Calculated properties

crystal; space group; case; functional; remark; result; expt.
Na2TaNbO6; R3; -; MACE-MPA-0 (machine-learned potential); -; cell volume per atom 12.4 Å3/atom; -
L10 CuNi; P4/mmm; -; DFT (r2SCAN); -; lowest zone-centre optic mode frequency (negative when imaginary) 200.4 cm^-1; -
BAlN₂; P3m1; -; DFT (r2SCAN); -; cell volume per atom 8.2 Å3/atom; -
high-temperature hexagonal CsCuCl3; P63/mmc; -; HSE03; -; maximum local spin moment 0.542 Bohr magnetons; CsCuCl3 (phase not stated): ordered moment 0.58 μB (for Cu, 4.2 K, neutron diffraction)
Al₅GaP₃As₃; P3m1; +1% biaxial strain in the (0001) plane; DFT (PBEsol); -; static dielectric constant 11.6; -
La4CuCrO8; P4/mmm; -; PBE+U; -; total magnetic moment per atom 0.00 μB per atom; -
Mo₄S₅Se₃; Pm; Pm order with 25% unlike pairs; r2SCAN+rVV10; -; computed energy band gap 0.72 eV; -
1T-HfSe2; P-3m1; -; rev-vdW-DF2; without LO-TO splitting; highest optical phonon frequency at Γ 215 cm^-1; -
TiZrSi₄; F222; -; PET-OMat-S (machine-learned potential); -; cell volume per atom 15.5 Å3/atom; -
AlB₃N₄; Imm2; at 1 GPa; PBE+D3(BJ); -; "maximum first-shell N–neighbour separation r_max 1.567 angstrom; relative volume change -3.125 %"; -
ZnSiN₂; R3m; -; SevenNet-0 (machine-learned potential); -; lowest zone-centre optic mode frequency (negative when imaginary) 164.1 cm^-1; -
Li₅In₃O₄; P2; -; PBEsol+D3(BJ); -; computed energy band gap 0.00 eV; -